| Crystal | Case | Method | Remark | ⁷¹Ga quadrupole coupling C_Q (eQV_zz/h) [MHz] |
|---|---|---|---|---|
| amorphous InGaZnO<sub>4</sub> with a low mass density of 5.53 g cm⁻³ | Ga atom (bonded to 4 O and 1 H; to 5 O without the defect; 1.71 Å from the defect) at an O vacancy holding one H (charge -1; as H on metal; the missing O was bonded to 1 In, 1 Ga and 2 Zn; nearest metals Zn at 1.9 Å, Ga at 1.9 Å, In at 2.3 Å, Zn at 2.4 Å and Ga at 3.5 Å) | LAK on r²SCAN geometries | such values missed their lab check; a learned potential made the glass; it may ionize in a larger cell; metals trap two of the electrons, and in HSE06 such forms are almost never as stable as charge +1 | -11.5 |